Simulation summary

amorphous In-Ga-Zn oxide (In:Ga:Zn = 2:1:2), O atom (bonded to 2 Ga and 2 Zn; 2.35 Å from the defect) at interstitial H (charge -1; as H on metal; nearest metals Ga at 1.7 Å, Ga at 1.8 Å, In at 2.7 Å, Zn at 3.0 Å and Ga at 3.3 Å) | DFT-r2SCAN (remark: not checked against measurements; a learned potential made the glass; usually not the lowest form at this charge; without the cell's charged background, about 0.2 eV higher per unit of positive charge; with the core hole its sign may differ) | O 1s BE shift (initial state only) vs. mean O BE of the defect-free film: -0.09 eV | ΔE<sub>B</sub>(O 1s, initial state) with respect to the same site in the defect-free cell: -0.49 eV